LC-ωPBE-D3(BJ)/SMD//B3LYP-D4 run on the aqueous cleavage of the Si-Si bond of Si(SiH3)(OH)2-SiH3 (a cluster model of silicon) by HF2⁻, 3 further explicit waters, etchant at 1 mol/L, associative path (remark: this method missed its lab check) finished: G_rel of the reactant complex (RC) at 25 °C, with the infinitely separated reactants set to zero = 15.6 kJ mol⁻¹, Gibbs free energy of the first transition state (Si-F bond formation and 2 H transfers) relative to the separated reactants at 25 °C = 50.3 kJ mol⁻¹, free energy of intermediate 1 (adduct) at 25 °C with respect to the separated reactants = 36.6 kJ mol⁻¹, G_rel of the second TS (Si–Si bond rupture, 25 °C, zero at the isolated reactants) = 71.0 kJ mol⁻¹, second-intermediate free energy referenced to the free reactants (bond broken, entering group bonded to the centre, 25 °C) = 54.1 kJ mol⁻¹, Gibbs free energy of the product complex relative to the separated reactants at 25 °C = -94.0 kJ mol⁻¹
ωB97M-V/C-PCM//B3LYP-D4 run on HF2⁻-induced splitting of In(OH)2(H2O)-AsH2 (InAs model cluster) at its In–As bond under aqueous conditions, 3 extra explicit H2O, [etchant] = 1 M, incoming ligand coordinates to the metal first (remark: this method missed its lab check; includes the metal's uptake of water; the metal may hold too few waters) finished: G_rel of the reactant complex (RC) at 25 °C, with the infinitely separated reactants set to zero = -10.3 kJ mol⁻¹, G(TS1) − G(separated reactants) for In–F formation at 25 °C = 0.9 kJ mol⁻¹, relative free energy ΔG of IM1 at 25 °C (bond still intact, new ligand other than water at the metal centre, separated reactants taken as zero) = -23.9 kJ mol⁻¹, relative Gibbs energy of TS2 (hydrogen transfer, 25 °C, separated reactants as zero) = 65.3 kJ mol⁻¹, Gibbs energy of the 2nd intermediate with respect to the infinitely separated reactants at 25 °C (bond retained, new group other than water coordinated to the metal) = 22.9 kJ mol⁻¹, ΔG‡ for In-F bond formation via TS3 measured from the separated reactants at 25 °C = 66.4 kJ mol⁻¹
ωB97M-V/SMD//B3LYP-D4 run on the aqueous cleavage of the Si-O bond of Si(OH)F2-OH by H3PO4, 3 further explicit waters, etchant at 1 mol/L, associative path (remark: this method missed its lab check) finished: G_rel of the reactant complex (RC) at 25 °C, with the infinitely separated reactants set to zero = 17.4 kJ mol⁻¹, G(TS1) − G(separated reactants) for Si–O formation at 25 °C = 33.5 kJ mol⁻¹, free energy of intermediate 1 (adduct) at 25 °C with respect to the separated reactants = 21.0 kJ mol⁻¹, Gibbs free energy of the second intermediate (adduct) relative to the separated reactants at 25 °C = 29.0 kJ mol⁻¹, Gibbs free energy change for forming the third intermediate (adduct) from the isolated reactants at 25 °C = 30.2 kJ mol⁻¹, free energy at 25 °C of the third activated complex (cleavage of the Si-O bond) with the separated reactants taken as zero = 34.5 kJ mol⁻¹
PBE0-D3(BJ)/SMD//B3LYP-D4 run on breaking of the In-O bond in a cluster model of In2O3, In(OH)F(H2O)-OIn(OH)2(H2O), on reaction with HCl in the aqueous phase, 3 additional explicit water molecules, 1 M preassociated etchant, incoming ligand binds to the metal first (remark: this method missed its lab check; includes the metal's uptake of water; the metal may hold too few waters; forms with a further bridge, which can be much lower, were left out) finished: G_rel of the reactant complex (RC) at 25 °C, with the infinitely separated reactants set to zero = -85.7 kJ mol⁻¹, G(TS1) − G(separated reactants) for In–Cl formation at 25 °C = -45.9 kJ mol⁻¹, Gibbs energy with respect to the infinitely separated reactants of the intermediate with the bond intact and a new group other than water coordinated to the metal at 25 °C = -103.5 kJ mol⁻¹, Gibbs free energy of TS2 (In–O bond cleavage) relative to the separated reactants at 25 °C = -67.6 kJ mol⁻¹, Gibbs free energy of the product complex relative to the separated reactants at 25 °C = -75.2 kJ mol⁻¹
r²SCAN-D4/SMD//B3LYP-D4 run on Si–N bond cleavage by aqueous OH⁻ in the silicon nitride cluster model SiF3-N(SiH3)2, plus 3 explicit H2O, etchant conc. 1 M, proceeding associatively (remark: this method missed its lab check) finished: G_rel of the reactant complex (RC) at 25 °C, with the infinitely separated reactants set to zero = 31.9 kJ mol⁻¹, free energy of intermediate 1 (adduct) at 25 °C with respect to the separated reactants = -76.6 kJ mol⁻¹, free energy of the second transition state (formation of the Si–O bond) relative to the isolated reactants at 25 °C = -34.6 kJ mol⁻¹, Gibbs free energy of the second intermediate (adduct) relative to the separated reactants at 25 °C = -40.3 kJ mol⁻¹, G(TS3) − G(separated reactants) at 25 °C for Si–N bond breaking with 2 H transfers = -5.3 kJ mol⁻¹, Gibbs free energy of the product complex relative to the separated reactants at 25 °C = -96.7 kJ mol⁻¹
ωB97M-V/SMD//B3LYP-D4 run on the aqueous cleavage of the Si-H bond of Si(GeH3)F2-H (a cluster model of SiGe) by HF, 3 further explicit waters, etchant at 1 mol/L, associative path (remark: this method missed its lab check) finished: G_rel of the reactant complex (RC) at 25 °C, with the infinitely separated reactants set to zero = 27.3 kJ mol⁻¹, ΔG(INT) vs. separated reactants (adduct, 25 °C) = 13.7 kJ mol⁻¹, ΔG_TS2 (Si-H breaking + H transfer, T = 25 °C, relative to the free reactants) = 56.1 kJ mol⁻¹, Gibbs free energy of the product complex relative to the separated reactants at 25 °C = -72.6 kJ mol⁻¹
ωB97M-V/SMD//B3LYP-D4 run on Ti-O bond breaking by H2O in the water-solvated TiF3-OTi(OH)3 cluster model of TiO2, hydrolysis pathway, in pure water, 3 extra water molecules treated explicitly (remark: this method missed its lab check; includes the metal's uptake of water; the metal may hold too few waters; forms with a further bridge, which can be much lower, were left out) finished: G_rel of the reactant complex (RC) at 25 °C, with the infinitely separated reactants set to zero = -42.5 kJ mol⁻¹, ΔG(separated reactants → TS) at 25 °C for Ti–O rupture = 15.6 kJ mol⁻¹, Gibbs free energy of the product complex relative to the separated reactants at 25 °C = 5.5 kJ mol⁻¹
ωB97M-V/SMD//B3LYP-D4 run on the aqueous cleavage of the Al-O bond of [Al(OH)3-OSi(OH)3]⁻ (a cluster model of a silicate of Al) by HF with H3O⁺, 3 further explicit waters, etchant at 1 mol/L, its parts already together, a path on which the metal first binds the new group (remark: this method missed its lab check; includes the metal's uptake of water; the metal may hold too few waters; forms with a further bridge, which can be much lower, were left out) finished: G_rel of the reactant complex (RC) at 25 °C, with the infinitely separated reactants set to zero = -45.1 kJ mol⁻¹, G(TS1) − G(separated reactants) for Al–F formation at 25 °C = -12.7 kJ mol⁻¹, relative free energy ΔG of IM1 at 25 °C (bond still intact, new ligand other than water at the metal centre, separated reactants taken as zero) = -78.6 kJ mol⁻¹, Gibbs energy of the 2nd intermediate with respect to the infinitely separated reactants at 25 °C (bond retained, new group other than water coordinated to the metal) = -51.4 kJ mol⁻¹, free energy at 25 °C of the third activated complex (cleavage of the Al-O bond) with the separated reactants taken as zero = -38.1 kJ mol⁻¹, Gibbs free energy of the product complex relative to the separated reactants at 25 °C = -61.3 kJ mol⁻¹